Q: What does DFT-PBE give for ordered Al₁.₅Ga₀.₅O₃ in R3, no. 146 (remark: doubtful: it includes the strain energy of another functional's geometry)?
A: The heat of formation is -2.65 eV per atom.